DFT results

PBEsol on HSE06 geometries predicts that the Ca_Ga-V_N associate in wurtzite GaN in P6₃mc, hexagonal (charge +1, spin 1/2, about Cs symmetry, nucleus: Ga with 3 N at 1.88 to 1.89 Å, 3.61 Å from the atom with the most spin) (remark: rough, as it's sensitive to the k-mesh; the isotropic part lacks core polarization) has an isotropic ⁶⁹Ga hyperfine coupling a of 12.7 MHz and an axial ⁶⁹Ga hyperfine coupling b (A∥ = a + 2b) of 21.3 MHz.